Calculated properties

N₂H₈ThW₆S₂₀Br₁₄ (R-3), (10-14)-oriented surface, against: water by band alignment (HSE06, as a correction to r²SCAN+rVV10) → margin for making hydrogen at pH 7 by HSE06 1.11 eV, margin for making oxygen at pH 7 by HSE06 0.75 eV, limiting margin for splitting neutral water by HSE06 at the most stable face 0.75 eV